Simulation summary

## Ag<sub>3</sub>Ta(111) [Pm-3m, No. 221], slab thickness = 9.6 Å
WC results
remark: doubtful: it includes the strain energy of another functional's geometry
surface formation energy: 1.20 J/m2

## CoTe<sub>2</sub> [Pnnm, No. 58], H<sub>i</sub><sup>0</sup>, 24-atom simulation cell
PBEsol results
mean density of states in a window of roughly ±0.4 eV centred on E<sub>F</sub>: 0.720 states/eV per atom

## ordered GeS<sub>0.2</sub>Te<sub>0.8</sub> [Cm, No. 8]
PBE results
average electron effective mass: 0.23 m₀

## Sn<sub>2</sub>MgO<sub>3</sub>(010) [P2<sub>1</sub>/m, No. 11], slab thickness = 4.0 Å
LDA results
remark: doubtful: it includes the strain energy of another functional's geometry
surface formation energy: 0.53 J/m2